* RbLuHf2O6 (#11): HSE06 calculated minimum vertical gap between the valence and conduction bands 5.86 eV
* KSrBiF6 (#174): HSE06 calculated band-gap energy 6.4 eV
* Hf7Ta4Co8 (#139): r2SCAN formation enthalpy -0.3 eV atom⁻¹
* K2Pd3O6 (P-1): r2SCAN (remark: the magnetic order is undecided) largest atom-resolved magnetic moment 0.50 μ_B, volume magnetization μ_0M 0.00 T, energy by which FM order is favored over the best competing order -1 meV per magnetic atom
* TlGaO2 (#46): r²SCANh formation enthalpy -1.6 eV atom⁻¹
* Ca3Ni6B2 (#166): PBE atomic volume 15 Å³/atom
* YThCo4B4 (#123): r2SCAN mass per unit volume 8.18 g cm⁻³, signed distance to the hull of all other phases (positive above) 0 meV/atom, cohesive energy per atom 5.88 eV atom⁻¹, DOS at the Fermi level 0.29 per eV per atom
* V2CO (#166): r2SCAN bulk modulus K 246 GPa
* RhPd8Pb (#83): PBE magnetic moment per atom 0.0 μB per atom
* Mn5ZrSi8O24 (P4/nbm): r²SCAN+U+rVV10 (remark: the magnetic order is undecided) magnetic moment per atom 0.6 μB per atom
* Sc2AlGe2 (#127): r2SCAN bulk modulus K 99 GPa
* NaGd2F7 (#5): PBE formation enthalpy -3.8 eV atom⁻¹